crystal & space group & system & method & remark & result \\
\hline
MgZnY & P-62m & - & DFT-r2SCAN & - & formation energy -0.12 eV/atom \\
triclinic SeTe$_{2}$ & P1 & (001) plane strained biaxially by +1% & r²SCAN+D3(BJ) & - & lowest optical phonon at the zone centre (negative if imaginary) 45.51 cm⁻¹ \\
tetragonal Sn$_{2}$Co & I4/mcm & +1.2% [100] uniaxial strain & r²SCAN+SOC & - & calculated band gap 0.00 eV \\
Mg$_3$Y$_2$Mn & No. 123 & - & MACE-MPA-0 (machine-learned potential) & - & shear modulus (Hill average) 20.77 GPa; Young's modulus (Hill average) 53.00 GPa; elastic constant C11 55.24 GPa; elastic constant C12 27.56 GPa; elastic constant C13 34.98 GPa; elastic constant C33 49.38 GPa \\
tetragonal Fe$_{2}$Pt$_{2}$Co & I4mm & - & rev-vdW-DF2 & - & density of states within about 0.2 eV of the Fermi level 0.828 states/eV per atom; spin polarisation near the Fermi level -46.67 %; largest spin moment on one atom 2.856 μB \\
tetragonal Cs$_{2}$Rb$_{2}$OBr$_{2}$ & I4/mmm & - & BLYP+D3 & - & bulk modulus 18 GPa \\
cubic InBa$_{2}$PO$_{6}$ & Fm$\bar{3}$m & (001) plane strained biaxially by +0.75% & PET-OMat-S (machine-learned potential) & - & energy relative to the unstrained cell 1.059 meV/atom; mean in-plane stress, positive in tension 1.730 GPa \\
orthorhombic BeCsBr$_{3}$ & Cmc2$_{1}$ & - & DFT (LDA) & doubtful: it relaxed to a cell whose proportions differ from the given one's by over 8% & formation energy -1.67 eV/atom \\
orthorhombic Ir$_{2}$VTaO$_{8}$ & Immm & - & r²SCAN+rVV10 & - & density of states within about 0.4 eV of the Fermi level 0.305 states/eV per atom; spin polarisation near the Fermi level 26.30 %; largest spin moment on one atom 1.073 μB \\
Mn2Fe2PdCo & P2/m & - & MACE-MPA-0 (machine-learned potential) & - & bulk modulus 90 GPa \\
cubic ZnMn$_{3}$C & Pm$\bar{3}$m & (110) plane strained biaxially by -1.2% & DFT-PBEsol & - & lowest optical phonon at the zone centre (negative if imaginary) 173.5 cm⁻¹ \\
Si4C3Ge & P-43m & at 1.5 GPa & WC+SOC & - & calculated band gap 0.00 eV \\
trigonal PbAgRbF$_{6}$ & P312 & - & DFT-PBEsol & - & volume 20.5 Å³/atom \\
orthorhombic HgPb$_{7}$Te$_{8}$ & Pmmm & - & DFT-HSE06 & - & formation energy -0.40 eV/atom \\
Zr2Co2FeNi & C2/m & - & DFT-PBEsol & - & density of states within about 0.2 eV of the Fermi level 0.895 states/eV per atom; spin polarisation near the Fermi level -19.18 %; shear modulus (Hill average) 86.88 GPa; Young's modulus (Hill average) 225.5 GPa; largest spin moment on one atom 1.655 μB; Poisson's ratio (Hill average) 0.298 \\
rhombohedral Cd$_{3}$Mg$_{2}$S$_{3}$Te$_{2}$ & R3m & - & DFT-HSE06 & - & calculated smallest direct gap 1.025 eV \\
rhombohedral KBrCl$_{2}$ & R$\bar{3}$m & +1.5% [1$\bar{1}$00]/[0001] shear strain & DFT-HSE06 & - & calculated band gap 3.78 eV \\
Nb6RhAu & Pm-3 & - & mBEEF & - & volume 17.0 Å³/atom \\
triclinic ordered BaAs$_{0.5}$P$_{3.5}$ & P1 & - & DFT-PBEsol & doubtful & static dielectric constant 16.2 \\
trigonal Cr$_{2}$VS$_{6}$ & P$\bar{3}$1m & - & rVV10 & doubtful: the cell and its end members may not have kept one structure & energy of mixing from VS2 and CrS2 in the P-3m1 structure 5.003 meV/atom \\
tetragonal RbCl$_{2}$F & P4/mmm & under uniaxial strain of +1% in the [100] direction, other dimensions fixed & DFT-r2SCAN & - & lowest optical phonon at the zone centre (negative if imaginary) 57.65 cm⁻¹ \\
Y2TaVO8 & I-4m2 & - & DFT-HSE06 & - & calculated band gap 4.97 eV \\
cubic Ir$_{3}$Cr & Pm$\bar{3}$m & +1.5% biaxial strain in (110), no Poisson relaxation & v2-sregTM & - & magnetic moment 0.33 μB/atom \\
Ca3SnS4 & P4/mmm & - & DFT-r2SCAN & - & electron effective mass 0.14 m_e \\
CdPdNiIn & F-43m & - & DFT-r2SCAN & - & electron-phonon coupling constant λ 0.360; electrons' mean free path at 300 K 12.67 nm \\
trigonal Zr$_{2}$N & P$\bar{3}$1m & fixed Zr$_{2}$O cell & DFT-PBEsol & - & resistivity from phonons at 300 K (in the basal plane) 123.1 μΩ cm; resistivity from phonons at 300 K (along c) 82.25 μΩ cm; electron-phonon coupling constant λ 0.678; electrons' mean free path at 300 K 2.063 nm \\
tetragonal InK$_{2}$H$_{5}$ & P4/mmm & - & BLYP & doubtful: it includes the strain energy of another functional's geometry & formation energy -0.04 eV/atom \\
tetragonal BiNd$_{2}$O$_{2}$ & I4/mmm & - & HSEsol & - & magnetic moment 1.25 μB/atom \\
rhombohedral Ga$_{2}$B$_{5}$N$_{6}$P & R3m & - & DFT-PBEsol & - & elastic constant C33 672.7 GPa; elastic constant C44 133.7 GPa; Poisson's ratio (Hill average) 0.247; Vickers hardness (empirical estimate) 22.98 GPa; longitudinal speed of sound in a polycrystal 10.07 km/s; transverse speed of sound in a polycrystal 5.833 km/s \\
trigonal Al$_{2}$Mg$_{2}$Se$_{3}$Te$_{2}$ & P$\bar{3}$m1 & - & PET-OMAD-S+D3(BJ) (machine-learned potential) & without LO-TO splitting & highest zone-center phonon 468 cm-1 \\
Mg2SnGeAs4 & I-4 & - & DFT (LDA) & doubtful: it includes the strain energy of another functional's geometry & formation energy -0.26 eV/atom \\
tetragonal Hg$_{4}$MgSe$_{4}$Te & I$\bar{4}$m2 & (001) plane strained biaxially by +1.2% & DFT-r2SCAN & - & strain normal to the (001) plane -1.863 % \\